Computed values

ordered Hg0.25Zn0.75S0.25Te0.75 (space group #160) / HSE06 / calculated minimum vertical band gap: 0.551 eV
CdAl2B6 (space group P6/mmm) / SCAN / electronic density of states near the Fermi level (within about 0.2 eV): 0.111 states/eV per atom
Ba3OsSb2O6 (space group #164) / PBEsol / electronic density of states near the Fermi level (within about 0.4 eV): 0.446 states/eV per atom
ordered Hf0.8Ti0.2S0.2Se1.8 (space group #156) / r2SCAN+D3(BJ)-ATM / formation energy per atom: -1.5 eV/atom